DFT results

## Zr3Co2PdAl3 (P-62m), (10-10) surface, 18.0 Å film
r2SCAN results
mean density of states in a window of roughly ±0.2 eV centred on EF: 0.678 states/eV per atom

## Zr2S (zirconium sulfide) (P-3m1), (11-20)-oriented surface, 14.1 Å thin film
HISS results
theoretical band-gap energy: 0.00 eV

## In3P2As (P-4m2), Fe_{In} center (site 2 of 3), site fraction 1/24
HSE06 results
theoretical largest Eg near the Fermi energy: 0.923 eV
theoretical HOMO-LUMO energy gap ΔEHL: 0.923 eV
net magnetic moment of the simulation cell (spin only): 5 μB
largest local magnetic moment (spin contribution): 3.815 μB

## Y2Ir6AlB3 (yttrium iridium aluminum boride) (P-6m2)
LDA results
remark: doubtful: it includes the strain energy of another functional's geometry
formation energy per atom: -0.65 eV/atom

## Ba3FeC4 (barium iron carbide) (P-1)
HSE12 results
mean density of states in a window of roughly ±0.4 eV centred on EF: 0.241 states/eV per atom
spin polarisation in the vicinity of the Fermi level: -12.10 %
largest local magnetic moment (spin contribution): 2.353 μB

## Cu-Sn compound CuSn2 (Pnma), (100)-oriented surface, 5.3 Å thin film
SG4 results
work function: 4.07 eV

## Ca2CdO3 (calcium cadmium oxide) (Immm), (001)-oriented surface, 15.0 Å thin film
HISS results
electron affinity: 1.30 eV

## Ca2RhGeSn (C2/m), V_{Rh}⁰ center, 30-atom cell, μi = μi(pure element)
mBEEF results
remark: doubtful: it includes the strain energy of another functional's geometry
energy of formation: 2.39 eV

## Sc6As3SeS2 (C2/m)
MGGAC results
mean density of states in a window of roughly ±0.4 eV centred on EF: 0.376 states/eV per atom

## Ta-Ru compound Ta4Ru (I4/m)
PBEsol+DMFT results
long-time d-shell moment in the paramagnet (maximum over sites): 0.082 μB
highest instantaneous on-site magnetic moment of the d electrons: 1.509 μB
quasiparticle mass enhancement 1/Z: 1.015

## ScHfZr2 (P4/mmm)
v2-sregTM results
mean density of states in a window of roughly ±0.4 eV centred on EF: 1.427 states/eV per atom

## CaHgI2 (calcium mercury iodide) (R-3m)
PET-OMat-S (machine-learned potential) results
formation energy per atom: -1.31 eV/atom

## ordered Hf0.75Ti0.25ZrO (P3m1)
MACE-MPA-0 (machine-learned potential) results
elastic Debye temperature θD: 380.7 K

## ordered InP0.5As0.5 (P4/mmm), Se_{As} center, site fraction 1/8
HSEsol results
mean density of states in a window of roughly ±0.4 eV centred on EF: 0.369 states/eV per atom

## Sc-Rh-Cu compound ScRhCu2 (P4/mmm), V_{Rh}⁰ center, 32-atom cell, μi = μi(pure element)
HSE06 results
remark: doubtful: it includes the strain energy of another functional's geometry
energy of formation: 2.74 eV

## Zr3Co2Cu3 (P31m), neutral C interstitial, 24-atom cell
PBEsol results
mean density of states in a window of roughly ±0.4 eV centred on EF: 0.733 states/eV per atom